Computed values

crystal; symmetry; method; cell volume per atom [A^3/atom]
Zn2Cd3S3Se2; Cm; DFT (PBE); 24.9
HfZrTi2Ge4Si4; C222; PET-OMAD-S (machine-learned potential); 15.8
Hf2Si2PCl; P4mm; DFT (PBE); 17.2
GeSi2N4; Pm; DFT (PBEsol); 11.1